First-principles data

Task: estimate the transition-state theory on optB88-vdW//r2SCAN+rVV10 result for the reaction [C5H13O2Si]* + Ru(tmm)(CO)3 → [C5H13O2Si]Ru(tmm)(CO)2* + CO (Ru(tmm)(CO)3 = tricarbonyl(trimethylenemethane)ruthenium) at a full inhibitor layer of trimethoxy(propyl)silane (bound by Si(nPr)(OMe)3 + H* → SiC5H13O2* + CH4O; 2.8 per nm²) on amorphous SiO2 surface with an OH density of 4.1 nm⁻² (10 Pa gas pressure, 1.45 nm² cell) (remark: not checked against measurements; an unconfirmed saddle; one patch of a glass that a learned potential made; the slab has a lower form; with estimated vibrations).
Answer: Arrhenius activation energy E_a with the adsorbed state as initial state, T = 250 °C 1.59 eV, log10 of the first-order rate constant for reaction of the adsorbed species, in s⁻¹, at 250 °C -3.4, log10 of the rate constant of the reverse reaction in s⁻¹ at 250 °C 9.6 and log10 γ (γ = reaction probability per collision) at 250 °C -16.1

Q: What does transition-state theory on HSE06-D3(BJ)//r2SCAN+rVV10 give for the reaction O-H* + Mo(MeCp)(CO)2(NO) → O-Mo(CO)2(NO)* + MeCpH (Mo(MeCp)(CO)2(NO) = dicarbonyl(methylcyclopentadienyl)(nitrosyl)molybdenum) on β-Si3N4(0001) with 6.0 × 10¹⁴ cm⁻² OH and 6.0 × 10¹⁴ cm⁻² NH (10 Pa gas pressure, 1.50 nm² cell) (remark: r2SCAN+rVV10 missed its lab check on sticking probabilities; a higher saddle may lie on the way; an unconfirmed saddle; the slab has a lower form)?
A: The Arrhenius activation energy E_a with the adsorbed state as initial state, T = 250 °C is 1.46 eV, the log10 of the first-order rate constant for reaction of the adsorbed species, in s⁻¹, at 250 °C is -2.0 and the log10 γ (γ = reaction probability per collision) at 250 °C is -13.0.